Crystal & Symmetry & Case & Method & Remark & Result \\
\hline
BeZnS2 & P-4m2 & at 3 GPa & PBEsol & - & atomic volume 16.0 Å³ per atom \\
Zn$_{3}$MoO$_{6}$ & R-3 & - & HSE06 & - & E$_{form}$ -1.56 eV/atom \\
Mg3CdTe2S2 & Cmm2 & - & vdW-DF3-opt2 & - & atomic volume 28.3 Å³ per atom \\
PtFe$_{2}$Pd & P4/mmm & - & r²SCAN & - & atomic volume 13.8 Å³ per atom \\
BaSrCl4 & P4/mmm & 1 + 1 superlattice & r²SCAN & doubtful: two programs disagree under PBEsol & m$_{e}$* 0.75 m0 \\
AgLaO$_{2}$ & R-3m & - & optPBE-vdW & without LO-TO splitting & highest phonon wavenumber at q = 0 (without LO–TO splitting) 549 cm-1 \\
W3VCN & Imm2 & -1.5% biaxial strain in the (010) plane & PET-MAD-S 1.6 (machine-learned potential) & - & atomic volume 11.6 Å³ per atom \\
HfAuAgZn & F-43m & - & HSE06 & - & E$_{form}$ -0.26 eV/atom \\
In$_{5}$Ga$_{2}$As$_{3}$P$_{4}$ & R3m & - & PET-MAD-S 1.6 (machine-learned potential) & - & elastic stiffness c44 27.79 GPa; Hill-averaged Poisson ratio 0.286; Vickers hardness predicted by an empirical model 4.721 GPa; isotropic aggregate V$_{P}$ 4.575 km s⁻¹; transverse wave speed c$_{T}$ in a polycrystalline solid 2.505 km s⁻¹; elastic Debye temperature θ$_{D}$ 283.3 K \\
K2Mg2PAs & P4mm & - & PBEsol & - & atomic volume 25.3 Å³ per atom \\
Ba$_{2}$RuInO$_{6}$ & Fm-3m & +0.5% biaxial strain parallel to (111) & LDA & not the ground state & maximum site-projected spin moment 1.834 Bohr magnetons \\
Pb$_{4}$ZnS$_{2}$Te$_{3}$ & R3m & - & r²SCAN & - & m$_{e}$* 0.61 m0 \\
ordered MnIn$_{0.5}$Al$_{0.5}$ & P4/mmm & - & r²SCAN & - & density of electronic states g(E) within roughly 0.2 eV on either side of the Fermi level 0.693 states/eV per atom; average v$_{F}$ 3.970 10⁵ m/s; spin polarisation near the Fermi level -56.81 %; maximum site-projected spin moment 3.623 Bohr magnetons \\
SbN2SeS & C2/m & - & r2SCAN+D3(BJ) & - & atomic volume 24.1 Å³ per atom \\
Ti$_{3}$NbN$_{4}$ & I4/mmm & - & rVV10 & - & density of electronic states g(E) within roughly 0.2 eV on either side of the Fermi level 0.453 states/eV per atom \\
Cd3HgSeTe3 & R3m & - & PBEsol & - & E$_{form}$ -0.35 eV/atom \\